Sn2Ca6NF in Fm-3m, neutral calcium self-interstitial (Ca_{i}), 30-atom host supercell | r2SCAN+D3(BJ)-ATM (remark: doubtful: the moment doesn't fit the electron count, so bands are partly filled on this k-mesh) | net spin magnetisation per cell: 1.556 Bohr magnetons | maximum site-projected spin moment: 0.164 Bohr magnetons
delafossite AlCuO2 in R-3m, ruthenium-for-aluminum substitution (Ru_{Al}), 1-in-7 replacement | r2SCAN+D3(BJ) | net spin magnetisation per cell: 1 Bohr magnetons | maximum site-projected spin moment: 0.690 Bohr magnetons